When hexagonal SnGe₂C (P6̄m2) is calculated with PW91, the lowest zone-center optical phonon frequency (negative if imaginary) is 44.46 cm^-1.
We ran MACE-MPA-0+D3(BJ) (machine-learned potential) on orthorhombic SbTaO₄ (Cmmm) (remark: without LO-TO splitting) and found that its ω_max(Γ) is 685 cm^-1.